First-principles data

Calculations on Ca4RhZn (No. 15) with r²SCAN yield a stiffness matrix element C44 of 11.3 GPa, a stiffness matrix element C55 of 10.9 GPa, a stiffness matrix element C66 of 5.1 GPa, a stiffness matrix element C15 of 6.3 GPa, a stiffness matrix element C25 of 4.3 GPa and a stiffness matrix element C35 of -5.0 GPa.
With r²SCAN, we obtain for Sr2Ti4O9F2 (C2/m) a stiffness matrix element C11 of 201 GPa, a stiffness matrix element C12 of 104 GPa, a stiffness matrix element C13 of 80.7 GPa, a stiffness matrix element C22 of 296 GPa, a stiffness matrix element C23 of 110 GPa and a stiffness matrix element C33 of 163 GPa.
Calculations on MnNi9Sb2 (P4/mmm) with r²SCAN yield a stiffness matrix element C11 of 279 GPa, a stiffness matrix element C12 of 135 GPa, a stiffness matrix element C13 of 142 GPa, a stiffness matrix element C33 of 250 GPa, a stiffness matrix element C44 of 100 GPa and a stiffness matrix element C66 of 99.9 GPa.
With r²SCAN, we obtain for CaPdAlSi2 (No. 119) a stiffness matrix element C11 of 170 GPa, a stiffness matrix element C12 of 51.3 GPa, a stiffness matrix element C13 of 66.0 GPa, a stiffness matrix element C33 of 219 GPa, a stiffness matrix element C44 of 63.4 GPa and a stiffness matrix element C66 of 37.0 GPa.
Calculations on NiAs-type IrSn with r²SCAN yield a stiffness matrix element C11 of 215 GPa, a stiffness matrix element C12 of 148 GPa, a stiffness matrix element C13 of 132 GPa, a stiffness matrix element C33 of 316 GPa and a stiffness matrix element C44 of 107 GPa.
Calculations on Ba2AlSb2 (No. 72) with r2SCAN+rVV10 yield a stiffness matrix element C11 of 69.4 GPa, a stiffness matrix element C12 of 22.0 GPa, a stiffness matrix element C13 of 16.7 GPa, a stiffness matrix element C22 of 74.7 GPa, a stiffness matrix element C23 of 9.8 GPa and a stiffness matrix element C33 of 70.4 GPa.
Calculations on C6H4BaN2O5 (No. 2) with r2SCAN+rVV10 yield a stiffness matrix element C11 of 39.6 GPa, a stiffness matrix element C12 of 17.9 GPa, a stiffness matrix element C13 of 17.9 GPa, a stiffness matrix element C22 of 34.7 GPa, a stiffness matrix element C23 of 24.4 GPa and a stiffness matrix element C33 of 70.9 GPa.
Calculations on Zr2Si2TeSe (P4mm) with r²SCAN yield a stiffness matrix element C11 of 210 GPa, a stiffness matrix element C12 of 41.5 GPa, a stiffness matrix element C13 of 28.7 GPa, a stiffness matrix element C33 of 32.8 GPa, a stiffness matrix element C44 of 40.0 GPa and a stiffness matrix element C66 of 91.4 GPa.
With r2SCAN+U, we obtain for iron tetrapolyvanadate (No. 14) a stiffness matrix element C46 of 8.2 GPa.
Calculations on Cu2C5NH4SCl (No. 7) with r²SCAN yield a stiffness matrix element C44 of 12.1 GPa, a stiffness matrix element C55 of 9.2 GPa, a stiffness matrix element C66 of 6.3 GPa, a stiffness matrix element C15 of -4.0 GPa, a stiffness matrix element C25 of -6.0 GPa and a stiffness matrix element C35 of -5.2 GPa.
Calculations on Sc2Mn2Sn2C (No. 12) with r²SCAN yield a stiffness matrix element C44 of 60.0 GPa, a stiffness matrix element C55 of 16.8 GPa, a stiffness matrix element C66 of 54.5 GPa, a stiffness matrix element C15 of -3.7 GPa, a stiffness matrix element C25 of 10.5 GPa and a stiffness matrix element C35 of -0.2 GPa.
With r²SCAN, we obtain for Mg2Ni3Al9 (No. 15) a stiffness matrix element C44 of 52.2 GPa, a stiffness matrix element C55 of 62.0 GPa, a stiffness matrix element C66 of 49.8 GPa, a stiffness matrix element C15 of 14.7 GPa, a stiffness matrix element C25 of -11.2 GPa and a stiffness matrix element C35 of 1.9 GPa.
Calculations on calcium triphosphide (No. 2) with r²SCAN yield a stiffness matrix element C44 of 31.1 GPa, a stiffness matrix element C55 of 41.3 GPa, a stiffness matrix element C66 of 40.6 GPa, a stiffness matrix element C14 of 6.6 GPa, a stiffness matrix element C15 of -6.7 GPa and a stiffness matrix element C16 of -6.9 GPa.
With r2SCAN+rVV10, we obtain for SnP2Se6 (No. 146) a stiffness matrix element C15 of 2.6 GPa.
With r2SCAN+rVV10, we obtain for BaBiAs (P21/m) a stiffness matrix element C11 of 64.3 GPa, a stiffness matrix element C12 of 32.5 GPa, a stiffness matrix element C13 of 28.6 GPa, a stiffness matrix element C22 of 66.9 GPa, a stiffness matrix element C23 of 5.1 GPa and a stiffness matrix element C33 of 59.8 GPa.
Calculations on Sc4Pt2AgGa (No. 166) with r²SCAN yield a stiffness matrix element C11 of 182 GPa, a stiffness matrix element C12 of 92.1 GPa, a stiffness matrix element C13 of 82.5 GPa, a stiffness matrix element C33 of 188 GPa, a stiffness matrix element C44 of 39.8 GPa and a stiffness matrix element C14 of -12.1 GPa.
Calculations on Bi2Sb2S3 (No. 166) with r2SCAN+rVV10 yield a stiffness matrix element C11 of 94.4 GPa, a stiffness matrix element C12 of 30.1 GPa, a stiffness matrix element C13 of 25.6 GPa, a stiffness matrix element C33 of 29.0 GPa, a stiffness matrix element C44 of 23.0 GPa and a stiffness matrix element C14 of 13.5 GPa.
With r2SCAN+rVV10, we obtain for C14H9Cu2N5S2 (No. 2) a stiffness matrix element C45 of 0.8 GPa, a stiffness matrix element C46 of -1.8 GPa and a stiffness matrix element C56 of -5.3 GPa.
Calculations on ReAl12 (Im-3) with r²SCAN yield a stiffness matrix element C11 of 211 GPa, a stiffness matrix element C12 of 52.7 GPa and a stiffness matrix element C44 of 90.6 GPa.
With r²SCAN, we obtain for La2Ir2Al (No. 15) a stiffness matrix element C11 of 142 GPa, a stiffness matrix element C12 of 87.0 GPa, a stiffness matrix element C13 of 84.7 GPa, a stiffness matrix element C22 of 133 GPa, a stiffness matrix element C23 of 90.8 GPa and a stiffness matrix element C33 of 146 GPa.
Calculations on Ni5Zn3 (Cmmm) with r²SCAN yield a stiffness matrix element C44 of 97.1 GPa, a stiffness matrix element C55 of 124 GPa and a stiffness matrix element C66 of 122 GPa.
With r²SCAN, we obtain for Pb2RhF7 (No. 14) a stiffness matrix element C44 of 25.1 GPa, a stiffness matrix element C55 of 32.6 GPa, a stiffness matrix element C66 of 19.3 GPa, a stiffness matrix element C15 of 4.1 GPa, a stiffness matrix element C25 of -0.8 GPa and a stiffness matrix element C35 of -3.5 GPa.
With r²SCAN, we obtain for SrRhPdGa2 (P4/nmm) a stiffness matrix element C11 of 128 GPa, a stiffness matrix element C12 of 66.7 GPa, a stiffness matrix element C13 of 93.1 GPa, a stiffness matrix element C33 of 126 GPa, a stiffness matrix element C44 of 31.6 GPa and a stiffness matrix element C66 of 6.2 GPa.
Calculations on ScGaAl (No. 62) with r²SCAN yield a stiffness matrix element C11 of 161 GPa, a stiffness matrix element C12 of 68.0 GPa, a stiffness matrix element C13 of 38.9 GPa, a stiffness matrix element C22 of 147 GPa, a stiffness matrix element C23 of 70.1 GPa and a stiffness matrix element C33 of 164 GPa.
With r2SCAN+U, we obtain for Cr(SO4)F (P-1) a stiffness matrix element C44 of 54.5 GPa, a stiffness matrix element C55 of 63.5 GPa, a stiffness matrix element C66 of 20.9 GPa, a stiffness matrix element C14 of 5.5 GPa, a stiffness matrix element C15 of -22.7 GPa and a stiffness matrix element C16 of -26.4 GPa.
Calculations on Y2Sc3 (I4/mmm) with r²SCAN yield a stiffness matrix element C11 of 87.9 GPa, a stiffness matrix element C12 of 10.7 GPa, a stiffness matrix element C13 of 38.4 GPa, a stiffness matrix element C33 of 65.4 GPa, a stiffness matrix element C44 of 37.4 GPa and a stiffness matrix element C66 of 29.8 GPa.
Calculations on SrRh2P4 (No. 139) with r²SCAN yield a stiffness matrix element C11 of 211 GPa, a stiffness matrix element C12 of 87.0 GPa, a stiffness matrix element C13 of 72.3 GPa, a stiffness matrix element C33 of 239 GPa, a stiffness matrix element C44 of 50.1 GPa and a stiffness matrix element C66 of 39.3 GPa.
Calculations on NbNi2Te2Se (No. 11) with r2SCAN+rVV10 yield a stiffness matrix element C44 of 37.0 GPa, a stiffness matrix element C55 of 24.4 GPa, a stiffness matrix element C66 of 15.8 GPa, a stiffness matrix element C15 of 7.8 GPa, a stiffness matrix element C25 of 6.6 GPa and a stiffness matrix element C35 of 27.5 GPa.
With r²SCAN, we obtain for Sr2AgRuO6 (No. 146) a stiffness matrix element C11 of 167 GPa, a stiffness matrix element C12 of 105 GPa, a stiffness matrix element C13 of 64.5 GPa, a stiffness matrix element C33 of 134 GPa, a stiffness matrix element C44 of 26.6 GPa and a stiffness matrix element C14 of 4.7 GPa.
Calculations on ErPdTl (No. 189) with r²SCAN yield a stiffness matrix element C11 of 147 GPa, a stiffness matrix element C12 of 83.2 GPa, a stiffness matrix element C13 of 77.1 GPa, a stiffness matrix element C33 of 111 GPa and a stiffness matrix element C44 of 36.3 GPa.
With r²SCAN, we obtain for Sc2WB6 (No. 191) a stiffness matrix element C11 of 614 GPa, a stiffness matrix element C12 of 48.4 GPa, a stiffness matrix element C13 of 119 GPa, a stiffness matrix element C33 of 422 GPa and a stiffness matrix element C44 of 249 GPa.
With r²SCAN, we obtain for CsNO3 (P31) a stiffness matrix element C11 of 34.6 GPa, a stiffness matrix element C12 of 13.4 GPa, a stiffness matrix element C13 of 14.2 GPa, a stiffness matrix element C33 of 33.6 GPa, a stiffness matrix element C44 of 11.2 GPa and a stiffness matrix element C14 of -0.3 GPa.